Computed values

According to DFT (PBE), ε-NTa [P-62m] (at 6 GPa) has a DOS within ~0.2 eV of EF of 0.089 states/eV per atom.
At the r2SCAN meta-GGA level, SiTa2 [I4/mcm] (at 16 GPa) shows a DOS within ~0.2 eV of EF of 0.475 states/eV per atom, a Drude plasma energy ħω_p averaged over directions of 3.607 eV, an intraband plasma energy for polarisation parallel to the basal plane of 3.284 eV, a Drude plasma energy ħω_p along the c axis of 4.177 eV, an orientation-averaged ρλ product of 17.50 10⁻¹⁶ Ω m² and a resistivity–mean free path product in the basal plane of 19.00 10⁻¹⁶ Ω m².
According to DFT-LDA, PbSr [Cmcm] (on the lattice of SrSn) has a DOS within ~0.2 eV of EF of 0.455 states/eV per atom.
At the DFT (PBEsol) level, Ta [Im-3m] shows a DOS within ~0.2 eV of EF of 1.306 states/eV per atom, an avg. Fermi velocity vF of 6.127 10⁵ m/s, a Voigt–Reuss–Hill shear modulus of 70.36 GPa, a Young's modulus (Voigt–Reuss–Hill average) of 189.8 GPa, a second-order elastic constant C11 of 291.1 GPa and a second-order elastic constant C12 of 168.5 GPa. Experimentally, it has a shear modulus of 69.2 GPa (bcc), a Young's modulus of 186 GPa (bulk), a C11 of 260.9 GPa (single crystal, 300 K, adiabatic) and a C12 of 161 GPa (single crystal, 300 K).
According to DFT (PBEsol), β-tin Si [I41/amd] has a DOS within ~0.2 eV of EF of 0.353 states/eV per atom, an avg. Fermi velocity vF of 12.71 10⁵ m/s and an energy relative to the lonsdaleite phase of 178.6 meV atom⁻¹.
At the revPBE level, δ′-NNb shows a DOS within ~0.2 eV of EF of 0.210 states/eV per atom and an avg. Fermi velocity vF of 4.365 10⁵ m/s.
At the DFT (PBEsol) level, SrZn2Sb2 [P-3m1] (+4.5% biaxial strain in the (0001) plane) (remark: doubtful) shows a DOS within ~0.2 eV of EF of 0.094 states/eV per atom.
According to r2SCAN meta-GGA, AgAu [P3m1] has a DOS within ~0.2 eV of EF of 0.262 states/eV per atom.
At the DFT-LDA level, HfN4Ti2Zr [P4/mmm] shows a DOS within ~0.2 eV of EF of 0.397 states/eV per atom.
According to DFT (PBEsol), W2Al3 [I4/mmm] (on the lattice of Ru2Al3) has a DOS within ~0.2 eV of EF of 0.755 states/eV per atom, a Drude plasma energy ħω_p averaged over directions of 5.760 eV, an intraband plasma energy for polarisation parallel to the basal plane of 6.164 eV, a Drude plasma energy ħω_p along the c axis of 4.853 eV, an orientation-averaged ρλ product of 7.361 10⁻¹⁶ Ω m² and a resistivity–mean free path product in the basal plane of 6.391 10⁻¹⁶ Ω m².
According to PW91, AgAl2Ti [P3m1] has a DOS within ~0.2 eV of EF of 0.918 states/eV per atom and an avg. Fermi velocity vF of 2.374 10⁵ m/s.
According to DFT (PBE), rock salt CTa [Fm-3m] has a DOS within ~0.2 eV of EF of 0.319 states/eV per atom and an avg. Fermi velocity vF of 9.501 10⁵ m/s.